hexagonal Zn3Sr4F14 (P-62m) by r2SCAN => crystal density 4.79 g/cm³, energy relative to competing phases 6 meV/atom, atomization energy per atom 4.67 eV per atom
tetragonal KIF (I4/mmm) by r2SCAN+rVV10 => crystal density 3.80 g/cm³, energy relative to competing phases 65 meV/atom, atomization energy per atom 3.00 eV per atom
monoclinic WPbCa2O6 (C2/c) by r2SCAN+U => crystal density 6.51 g/cm³, energy relative to competing phases 87 meV/atom
RbCdAuS2 (Pcca) by PBE => crystal density 5.24 g/cm³, energy relative to competing phases 9 meV/atom, atomization energy per atom 2.86 eV per atom
rhombohedral Mg4Sb2S (R3m) by r2SCAN => crystal density 3.44 g/cm³, energy relative to competing phases 120 meV/atom, atomization energy per atom 2.86 eV per atom
Th2(CN2)N2 (P-1) by r2SCAN+rVV10 => crystal density 8.32 g/cm³, energy relative to competing phases 33 meV/atom, atomization energy per atom 7.12 eV per atom
Ba3Ta2O8 (R-3m) by PBE => crystal density 6.41 g/cm³, energy relative to competing phases 22 meV/atom, atomization energy per atom 6.59 eV per atom
Ba2MnTcO6 (P-3m1) by r2SCAN+U => crystal density 6.49 g/cm³, energy relative to competing phases 21 meV/atom
rhombohedral Lu4Ba3O9 (R3) by r2SCAN => crystal density 8.07 g/cm³, energy relative to competing phases -12 meV/atom, atomization energy per atom 6.55 eV per atom
monoclinic Mg3P2 (trimagnesium diphosphide) (C2/m) by r2SCAN => crystal density 1.99 g/cm³, energy relative to competing phases 78 meV/atom, atomization energy per atom 3.13 eV per atom [experiment: Mg3P2 (Ia-3): density 2.055 g/cm³]
cubic Co2Sc (Fd-3m) by PBE => crystal density 6.60 g/cm³, energy relative to competing phases -66 meV/atom, atomization energy per atom 5.08 eV per atom, density of states at the Fermi level 0.97 per eV per atom
monoclinic TcNa2O2 (C2/m) by r2SCAN => crystal density 4.32 g/cm³, energy relative to competing phases 133 meV/atom, atomization energy per atom 4.18 eV per atom